First-principles data

* SrCu2GaAl (space group Imm2, No. 44): r2SCAN electrons per atom (filled shells, Cu 3d) 9.8, band centre from the Fermi level (filled shells, Cu 3d) -3.07 eV, electrons per atom (filled shells, Ga 4s) 1.3, band centre from the Fermi level (filled shells, Ga 4s) -6.45 eV, electrons per atom (filled shells, Ga 4p) 2.8, band centre from the Fermi level (filled shells, Ga 4p) -2.51 eV
* Tl3At2Br (space group Immm, No. 71): r²SCAN+rVV10 electrons per atom (filled shells, Tl 6s) 2.0, band centre from the valence band top (filled shells, Tl 6s) -4.43 eV, electrons per atom (filled shells, Tl 6p) 0.9, electrons per atom (filled shells, At 6p) 5.1, band centre from the valence band top (filled shells, At 6p) -1.59 eV, electrons per atom (filled shells, Br 4p) 5.4